With MS2, we obtain for ScRhZn₂ (I4/mmm, tetragonal) (on the lattice of ScRhCu2) a density of states within about 0.2 eV of the Fermi level of 0.259 states/eV per atom and a mean Fermi velocity of 7.862 10⁵ m/s.
Calculations on Zr2CuSb3 (P-4m2) with HSE06 yield a density of states within about 0.2 eV of the Fermi level of 0.308 states/eV per atom.
Calculations on Hf₂CrN₃ (Immm, orthorhombic) (+0.75% biaxial strain in the (001) plane) with OFR2 yield a density of states within about 0.2 eV of the Fermi level of 0.271 states/eV per atom, a spin polarisation near the Fermi level of -22.18 % and a largest spin moment on one atom of 2.683 μB.
Calculations on Cr₃Cu₂ (I4/mmm, tetragonal) (at 4 GPa) with PBEsol+SOC (remark: doubtful) yield a density of states within about 0.2 eV of the Fermi level of 0.688 states/eV per atom, a largest spin moment on one atom of 2.275 μB and a largest orbital moment on one atom, in size of 0.012 μB.
Calculations on TiTa₄Mo (C2/m, monoclinic) (-1.5% uniaxial strain along [100]) with PBEsol yield a density of states within about 0.2 eV of the Fermi level of 1.306 states/eV per atom, an energy relative to the unstrained cell of 2.017 meV/atom and a uniaxial stress, positive in tension of -2.542 GPa.
With MS2, we obtain for Au7Rh (Fm-3m) a density of states within about 0.2 eV of the Fermi level of 0.550 states/eV per atom.
Calculations on NbWMo₂ (P4/mmm, tetragonal) with PBEsol yield a density of states within about 0.2 eV of the Fermi level of 0.476 states/eV per atom, a mean Fermi velocity of 7.407 10⁵ m/s, a shear modulus (Hill average) of 119.8 GPa, a Young's modulus (Hill average) of 312.8 GPa, an elastic constant C11 of 420.5 GPa and an elastic constant C12 of 220.8 GPa.
With optPBE-vdW, we obtain for BaPt₂In₂ (I4/mmm, tetragonal) a density of states within about 0.2 eV of the Fermi level of 0.591 states/eV per atom.